Simulation summary

- Rh8Cr (I4/mmm): r²SCAN optical dielectric constant (real part, 633 nm) -30, dielectric loss factor ε″ at 633 nm wavelength 33
- BiMnO5P (P-1): r2SCAN+U average Bader volume of Bi 19.6 Å^3, average Bader volume of Mn 10.3 Å^3, average Bader volume of P 2.8 Å^3, average Bader volume of O 14.5 Å^3